Formula; Symmetry; Functional; Remark; B/G; Longitudinal sound velocity [km s⁻¹]; Transverse sound velocity [km s⁻¹]; Average sound velocity [km s⁻¹]; ΘD [K]; Minimum phonon thermal conductivity [W m-1 K-1]
Y₂AlTe; Cmcm; r2SCAN+rVV10; metallic, and in good metals electrons carry most of the heat; 1.65; 4.86; 2.82; 3.13; 310; 0.65
ThAl₃; P6₃/mmc; r2SCAN meta-GGA; metallic, and in good metals electrons carry most of the heat; 1.93; 4.97; 2.75; 3.06; 329; 0.76
Sc₄Ni₃Ga; R-3m; r2SCAN meta-GGA; metallic, and in good metals electrons carry most of the heat; 2.20; 5.68; 3.03; 3.38; 396; 1.0
Ag₂CdZn₃Ga₂S₈; P1; r2SCAN meta-GGA; -; 2.77; 4.81; 2.38; 2.67; 287; 0.69
Hf₂ZrRh₄Si₄; Immm; r2SCAN meta-GGA; metallic, and in good metals electrons carry most of the heat; 2.06; 5.94; 3.23; 3.60; 430; 1.1
BaMgAuZn2; Imm2; r2SCAN meta-GGA; metallic, and in good metals electrons carry most of the heat; 3.42; 3.11; 1.42; 1.61; 167; 0.40
Ca₂ScHfO₆; P2₁/c; r2SCAN meta-GGA; metallic, and in good metals electrons carry most of the heat; 2.51; 6.59; 3.36; 3.77; 481; 1.4
CaSnS₃; Pnma; r2SCAN meta-GGA; -; 2.00; 4.85; 2.65; 2.96; 316; 0.73